Crystal; Symmetry; System; Functional; Remark; Result; measured
monoclinic SnVS4; C2/m; two-dimensional structure, 2 layers; HSE06+D3(BJ); doubtful: the cells may be in different spin or electronic states, so their differences needn't come from the stated change; calculated energy band gap 0.45 eV; -
tetragonal PbCdP2; I-42d; -; DFT (PBEsol); -; ΔH_f 0.12 eV per atom; -
Sr2Pt5Ag5; Pmmm; Al substituting for Pt (next to 5 Ag and 3 Pt), 1 in 10; DFT (LDA); -; density of states within about 0.4 eV of the Fermi energy 0.368 states/eV per atom; -
(001) orthorhombic ZnTi2O surface; Cmcm; 8.2 Å film; DFT (PBEsol); -; calculated energy band gap 0.00 eV; -
trigonal HgO; P3221; germanium substitutional on mercury (Ge_Hg), 1 in 12; DFT (r2SCAN); -; "calculated widest gap in the density of states around E_F 0.470 eV; calculated E_gap (HOMO-LUMO) 0.000 eV"; undoped HgO (Pnma): band gap = 2.19 eV (photoconductivity)
monoclinic Al4Ga2P5Se; Cm; close pair; MACE-MPA-0 (machine-learned potential); -; E_int of the pair (< 0 for attraction) 0.304 eV; -
monoclinic InNaGe2O6; C2/c; sulfur substitutional on oxygen (S_O) (2-fold site), 1 in 24; DFT (LDA); doubtful: it includes the strain energy of another functional's geometry; substitution energy 3.02 eV; -
Ca4La2As3O2; I4/mmm; neutral O interstitial, 44-atom cell; DFT (PBEsol); doubtful; density of states within about 0.4 eV of the Fermi energy 0.156 states/eV per atom; -
(100) tetragonal Cs2GeI4 surface; I4/mmm; 11.6 Å film; PET-OMat-S+D3(BJ) (machine-learned potential); -; surface energy per unit area 0.17 J m-2; -
monoclinic TaHfSSe3; Pm; -; r2SCAN+D3(BJ); -; calculated energy band gap 0.00 eV; -
monoclinic Mo4W3Ta; P2/m; -; DFT (PBEsol); -; B_0 288 GPa; -
monoclinic ReZrS4; C2/m; -; DFT (r2SCAN); doubtful: it includes the strain energy of another functional's geometry; ΔH_f -1.06 eV per atom; -